Sr$_3$BN$_3$ [#123], substitutional Li on the Sr site (LiSr), site 2h at 0.5 0.5 0.29, in the growth that favours it most
functional: r²SCAN with HSE06 band edges
remark: further charges may be stable
charge-state 0 formation energy (E$_F$ at the VB maximum): 1.52 eV
charge-state -1 formation energy (E$_F$ at the VB maximum): 1.70 eV